Simulation summary

Q: What does DFT (r2SCAN) give for Sr₅CaO₆ (C2/m)?
A: The strongest infrared line wavenumber is 213 1/cm, the maximum IR mode intensity is 1936 km/mol, the total infrared absorption intensity is 7698 km/mol and the highest infrared-active longitudinal optical mode frequency is 488 1/cm.

Task: estimate the DFT (r2SCAN) result for Zn₂Ga₂O₅ (R3m).
Answer: strongest infrared line wavenumber 266 1/cm, maximum IR mode intensity 1601 km/mol, total infrared absorption intensity 5238 km/mol and highest infrared-active longitudinal optical mode frequency 736 1/cm

Task: estimate the DFT (r2SCAN) result for Al₈SiO₁₄ (Pmc2₁).
Answer: strongest infrared line wavenumber 475 1/cm, maximum IR mode intensity 938 km/mol, total infrared absorption intensity 16422 km/mol and highest infrared-active longitudinal optical mode frequency 1084 1/cm

Task: estimate the DFT (r2SCAN) result for trirutile-type Li₂TiF₆.
Answer: strongest infrared line wavenumber 525 1/cm, maximum IR mode intensity 1062 km/mol, total infrared absorption intensity 3936 km/mol and highest infrared-active longitudinal optical mode frequency 719 1/cm

Q: What does DFT (r2SCAN) give for KH₄F₅ (I4₁/a)?
A: The strongest infrared line wavenumber is 3036 1/cm, the maximum IR mode intensity is 6247 km/mol, the total infrared absorption intensity is 10424 km/mol and the highest infrared-active longitudinal optical mode frequency is 3160 1/cm.

Q: What does DFT (r2SCAN) give for Y₃O₄Br (Cmcm)?
A: The strongest infrared line wavenumber is 384 1/cm, the maximum IR mode intensity is 1808 km/mol, the total infrared absorption intensity is 6049 km/mol and the highest infrared-active longitudinal optical mode frequency is 628 1/cm.

Task: estimate the r²SCAN+U and HSE06 result for Cr₄OF₁₁ (P2).
Answer: strongest infrared line wavenumber 523 1/cm, maximum IR mode intensity 1381 km/mol, total infrared absorption intensity 7025 km/mol and highest infrared-active longitudinal optical mode frequency 705 1/cm

Q: What does r²SCAN+U and HSE06 give for BaCoRhO₆ (P1)?
A: The strongest infrared line wavenumber is 463 1/cm, the maximum IR mode intensity is 3378 km/mol, the total infrared absorption intensity is 9144 km/mol and the highest infrared-active longitudinal optical mode frequency is 681 1/cm.

Task: estimate the DFT (r2SCAN) result for KLiSO₄ (P6₃).
Answer: strongest infrared line wavenumber 1115 1/cm, maximum IR mode intensity 1520 km/mol, total infrared absorption intensity 3397 km/mol and highest infrared-active longitudinal optical mode frequency 1202 1/cm

Task: estimate the DFT (r2SCAN) result for YSbF₈ (P2₁/m).
Answer: strongest infrared line wavenumber 616 1/cm, maximum IR mode intensity 330 km/mol, total infrared absorption intensity 2361 km/mol and highest infrared-active longitudinal optical mode frequency 722 1/cm

Q: What does r²SCAN+U and HSE06 give for Sr2TaVO6 (I4/m)?
A: The strongest infrared line wavenumber is 572 1/cm, the maximum IR mode intensity is 3280 km/mol, the total infrared absorption intensity is 12606 km/mol and the highest infrared-active longitudinal optical mode frequency is 779 1/cm.

Task: estimate the DFT (r2SCAN) result for Sr2SnO4 (P42/ncm).
Answer: strongest infrared line wavenumber 253 1/cm, maximum IR mode intensity 714 km/mol, total infrared absorption intensity 4664 km/mol and highest infrared-active longitudinal optical mode frequency 735 1/cm

Task: estimate the r²SCAN+rVV10 and HSE06 result for UO2Br (Cmcm).
Answer: strongest infrared line wavenumber 452 1/cm, maximum IR mode intensity 3029 km/mol, total infrared absorption intensity 5856 km/mol and highest infrared-active longitudinal optical mode frequency 805 1/cm

Q: What does DFT (r2SCAN) give for RhSbAs (P2₁/c)?
A: The strongest infrared line wavenumber is 214 1/cm, the maximum IR mode intensity is 461 km/mol, the total infrared absorption intensity is 1249 km/mol and the highest infrared-active longitudinal optical mode frequency is 282 1/cm.

Task: estimate the DFT (r2SCAN) result for YBiO₄ (P2₁/c).
Answer: strongest infrared line wavenumber 401 1/cm, maximum IR mode intensity 693 km/mol, total infrared absorption intensity 4951 km/mol and highest infrared-active longitudinal optical mode frequency 678 1/cm

Task: estimate the r²SCAN+rVV10 and r²SCAN result for BaV₂F₁₂ (C2).
Answer: strongest infrared line wavenumber 654 1/cm, maximum IR mode intensity 894 km/mol, total infrared absorption intensity 5095 km/mol and highest infrared-active longitudinal optical mode frequency 807 1/cm

Q: What does r²SCAN+U and HSE06 give for MgMn₂O₄ (I4₁/amd)?
A: The strongest infrared line wavenumber is 495 1/cm, the maximum IR mode intensity is 2549 km/mol, the total infrared absorption intensity is 4735 km/mol and the highest infrared-active longitudinal optical mode frequency is 754 1/cm.

Q: What does DFT (r2SCAN) give for Mg₄Se₃S (Pm3̄m)?
A: The strongest infrared line wavenumber is 197 1/cm, the maximum IR mode intensity is 1564 km/mol, the total infrared absorption intensity is 3942 km/mol and the highest infrared-active longitudinal optical mode frequency is 338 1/cm.

Task: estimate the r²SCAN+rVV10 and r²SCAN result for BaIn₂Te₄ (I422).
Answer: strongest infrared line wavenumber 147 1/cm, maximum IR mode intensity 441 km/mol, total infrared absorption intensity 1027 km/mol and highest infrared-active longitudinal optical mode frequency 181 1/cm

Q: What does DFT (r2SCAN) give for BiAl(BO₃)₂ (C2)?
A: The strongest infrared line wavenumber is 1375 1/cm, the maximum IR mode intensity is 2597 km/mol, the total infrared absorption intensity is 8919 km/mol and the highest infrared-active longitudinal optical mode frequency is 1492 1/cm.

Q: What does r²SCAN+rVV10 and r²SCAN give for Sn₂SeS₃ (Pm)?
A: The strongest infrared line wavenumber is 201 1/cm, the maximum IR mode intensity is 721 km/mol, the total infrared absorption intensity is 2236 km/mol and the highest infrared-active longitudinal optical mode frequency is 343 1/cm.

Q: What does DFT (r2SCAN) give for Ba₇Zr(BO₃)₆ (R3̄)?
A: The strongest infrared line wavenumber is 1298 1/cm, the maximum IR mode intensity is 7007 km/mol, the total infrared absorption intensity is 26684 km/mol and the highest infrared-active longitudinal optical mode frequency is 1350 1/cm.

Q: What does r²SCAN+U+rVV10 and HSE06 give for MnF4 (P21/c)?
A: The strongest infrared line wavenumber is 525 1/cm, the maximum IR mode intensity is 247 km/mol, the total infrared absorption intensity is 1618 km/mol and the highest infrared-active longitudinal optical mode frequency is 802 1/cm.

Q: What does DFT (r2SCAN) give for LaBO3 (Pnma)?
A: The strongest infrared line wavenumber is 1268 1/cm, the maximum IR mode intensity is 1193 km/mol, the total infrared absorption intensity is 4113 km/mol and the highest infrared-active longitudinal optical mode frequency is 1389 1/cm.